HSE06-D3(BJ)//r²SCAN+rVV10 predicts that an inhibitor layer of pivalic acid (bound by tBuCOOH + OH* → C5H9O2* + H2O) on amorphous Al2O3 with 7.2 OH per nm² (1.11 nm² cell) (remark: r2SCAN+rVV10 missed its lab check on layers' densities and losses; one patch of a glass that a learned potential made; the slab has a lower form) has a saturation packing density, limited by available sites or by a loss of over 1.0 eV in energy gain relative to the first molecule of 3.6 molecules per nm². LC-ωPBE-D3(BJ)/SMD//B3LYP-D4 with no outer waters predicts that the reaction between neutral C3H10N2 and the [Cu(H2O)4]⁺ cation in water that yields [Cu(C3H10N2)(H2O)]⁺ and releases 3 H2O (ligand, in any protonation state: 1,3-diaminopropane) (remark: the same calculation in ωB97M-V/SMD missed its lab check; the method's mean absolute error on like measurements is 8.8 log units) has a log10 of the stability constant at 25 °C of 15.3. r²SCAN + one-dimensional multiphonon theory with HSE06 coupling gives a H interstitial (H_i) in β-N4Si3 (μ_tot(q = 0) = 1 μB, μ_tot(q = -1) = 0 μB, q = -1 in a metastable atomic configuration) (remark: one charge is never the lowest (negative U); one vibration describes it poorly; from an extrapolated curve; other routes probably dominate; near or past the s-wave limit, so it only shows fast capture; depends on where the coupling is taken; such values missed their lab check badly, and real capture can be far faster) a direct multiphonon-emission cross section for valence-band hole capture at 300 K, q = -1 of 6.9e-14 cm². transition-state theory on PBEsol with r²SCAN+rVV10's prefactor predicts that a single Cu adatom on Ru(0001) with Pt in a quarter of its top layer (remark: not checked against measurements; the added element's arrangement is assumed) has a site-to-site jump frequency per path along the easiest direction at 25 °C of 5.8e+08 s⁻¹, a site-to-site jump frequency per path along the easiest direction at 100 °C of 3e+09 s⁻¹, a site-to-site jump frequency per path along the easiest direction at 250 °C of 1.9e+10 s⁻¹ and a site-to-site jump frequency per path along the easiest direction at 400 °C of 5.2e+10 s⁻¹. DD-RSH-CAM gives interstitial Ta in monoclinic ZrO2 in P21/c (remark: a lower state may be missing; a further charge may be stable; this method missed its lab check) a maximum stable charge state, q_max of 5 e and a lowest value of q among the stable charge states of 0.00 e. CCSD(T)//ωB97X-D3(BJ) gives the gas-phase dissociative electron attachment e⁻ + CH2FCHF2 → CHF2CHF + H⁻ (parent molecule: 1,1,2-trifluoroethane) (remark: not checked against measurements) a thermochemical onset at 0 K of 3.59 eV. r²SCAN+rVV10 gives Au adatom on free-standing DV-graphene (adsorbed state, relaxed) a QB(Au) of 0.59 e and a minimum Au–C distance of 1.98 Å. scalar-relativistic Hartree-Fock gives an isolated neutral O–Zn atom pair (pair energy minus the sum of the isolated-atom energies, lowest state found) (remark: not checked against measurements) an energy relative to the separated atoms at R = 1.5 Å of 1.683 eV and an energy relative to the separated atoms at R = 1.6 Å of 0.486 eV. rev-vdW-DF2 on r²SCAN+rVV10 geometries gives one Ag atom on a defect-free, freestanding hexagonal SiO2 bilayer (remark: the same calculation in r2SCAN+rVV10 missed its lab check) a −ΔE_ads at the most stable site, relative to the free atom of 0.07 eV and an energy of the transition state for crossing the sheet, with the free atom as zero of 0.56 eV. PBEsol gives F on O's site next to a vacancy of O in rutile GeO2 in P42/mnm (in the lowest form on its migration path) (remark: a rival form or path lies close; not checked against measurements) a relaxation volume in charge state +1 with the Fermi level at the valence band maximum of -1.0 Å^3 and a charge-state +1 relaxation volume, Fermi level pinned to the conduction band edge of 7.2 Å^3. r2SCAN gives wz-Al0.67Sc0.33N with a cation-site In concentration of 12.5% (zero external stress, random alloy modelled by one Al26Sc16In6N48 SQS) a longitudinal acoustic velocity along c (open circuit) of 8.01 km/s. PBEsol (partly with r²SCAN force constants) + T-matrix and Boltzmann transport predicts that Ni on Si's site in 4H-SiC in P63mc (4H polytype, hexagonal (h) Si site, charge -1, 3 unpaired electrons, no free-carrier scattering, 1e20 defects/cm³, averaged over directions) (remark: the same calculation in r2SCAN missed its lab check on dopants that give free carriers; the defect's scattering is probably a little low; leaves out scattering by the defect's spin or reorientation; from a small supercell, whose images affect the defect strongly) has a κL at 200 K of 366 W/m-K, a κL at 400 K of 147 W/m-K and a κL at 600 K of 97.7 W/m-K.